Simulation summary

H-capped (001) face of silicon with 2×1 periodicity, band of the rock of GeH2 bonded to two Si (one mode per cell) at the reacting site before the step H* + H* → H2(g) (with one atom from each of two neighbouring top atoms that aren't dimerised (GeH-H and GeH-H); each site atom also has an outer H), 2.4 nm² per periodic cell by r2SCAN+rVV10 (remark: less sure, as it couples to atoms that were held) -> ω_harm 384 cm-1, harmonic frequency of the deuterated isotopologue (D replacing H) 277 cm-1
(101) surface of α-cristobalite SiO₂ with 4.9 Q³ silanols/nm², gain peak (mostly the O-H stretch of hydrogen-bonded OH bonded to Si) in the infrared difference spectrum (after less before, reacting groups only, field normal to the surface, 20 cm-1 line width) of the step O-H* + Hf(NEtMe)4 → O-Hf(NEtMe)3* + HNEtMe, 1.6 nm² per periodic cell by r2SCAN+rVV10 (remark: such values missed their lab check in r2SCAN+rVV10; the product may have lower forms) -> ω_harm 2641 cm-1
β-Si₃N₄(0001) with surface densities of 6.0 nm⁻² for NH₂ and 6.0 nm⁻² for NH, band of the antisymmetric C-H stretch of CH3 bonded to N (the higher in wavenumber of 2 such; one mode per cell) at the reacting site after the step N-H* + Hf(NEtMe)4 → N-Hf(NEtMe)3* + HNEtMe, 1.5 nm² per periodic cell by r2SCAN+rVV10 (remark: such values missed their lab check in r2SCAN+rVV10; the product may have lower forms) -> ω_harm 3052 cm-1, anharmonic frequency (Morse estimate) 2914 cm-1, harmonic frequency of the deuterated isotopologue (D replacing H) 2257 cm-1